Computed values

At the r2SCAN+rVV10 level, the reaction AsH3(g) → AsH2* + H* (dissociative adsorption; AsH2 goes to the Ge atom and H to the P atom) at the two atoms of one dimer (bare Ge and bare P) on clean Ge(001)-2×1 (2.56 nm² cell) shows a d(As-Ge) of the new bond, product of 2.45 Å and a d(H-P) of the new bond, product of 1.42 Å.